{"compound": "WS2:Ta ([Ta] = 10^20.55 cm⁻³, growth temperature 1100 °C, anion share 0.7)", "method": "VASP (PBEsol with hybrid band edges)", "remark": "an upper limit", "compensating charge density (log10 of the value in cm⁻³)": 12}
{"compound": "rhombohedral Sn5Rh2Ni2Mg3", "space_group": "No. 160", "method": "r2SCAN", "volume [Å^3/atom]": 19.7}
{"compound": "tetragonal Al2Re", "space_group": "No. 139", "method": "r2SCAN", "volumetric mass density [g cm⁻³]": 9.27, "formation energy ΔEcp relative to the most competing phases [meV/atom]": 74, "cohesion energy [eV/atom]": 5.16, "Fermi-level density of states [per eV per atom]": 0.44}
{"compound": "cubic Ac3Y", "space_group": "No. 221", "system": "(111) surface plane", "method": "PBE", "surface energy per unit area [J/m²]": 0.69}
{"compound": "cubic Al2BeO4", "space_group": "No. 227", "experimental value": "Al2BeO4 (chrysoberyl, Pnma): bulk modulus = 242 GPa (single crystal, isothermal, pressure derivative assumed 4, static compression)", "method": "r2SCAN", "B0 [GPa]": 226}
{"compound": "trigonal FeMnSr2O6", "space_group": "No. 156", "method": "r²SCAN+U", "highest magnetic moment on any atom [μ_B]": 3.64, "Js [T]": 0.39, "min(E_non-FM) − EFM [meV per magnetic atom]": -40}
{"compound": "tetragonal PaPrO4", "space_group": "No. 123", "method": "r2SCAN", "remark": "4f levels left out", "theoretical electronic band gap [eV]": 2.55}
{"compound": "monoclinic Ga7Mg2Li7O16", "space_group": "No. 10", "method": "PBEsol", "hydrogenic donor binding energy [meV]": 28.88, "orbit radius of a donor electron in the hydrogenic model [Å]": 15.6, "static dielectric constant for point-charge screening": 15.8}
{"compound": "tetragonal Ga5Pd", "space_group": "No. 140", "method": "r2SCAN", "volumetric mass density [g cm⁻³]": 7.36, "formation energy ΔEcp relative to the most competing phases [meV/atom]": 12, "cohesion energy [eV/atom]": 3.27, "Fermi-level density of states [per eV per atom]": 0.20}
{"compound": "Si: the Si(001) surface with 1 F, 1 Si and 1 H added, structure 95e1cc", "method": "Our DFT code (PBEsol)", "E − E_initial [eV]": 0.22}
{"compound": "Cs4Zr6SbTe11", "space_group": "Pm", "method": "r2SCAN", "volume [Å^3/atom]": 37.4}
{"compound": "AcThN2", "space_group": "R-3m", "system": "(10-17) surface", "method": "r2SCAN", "work function φ [eV]": 2.33}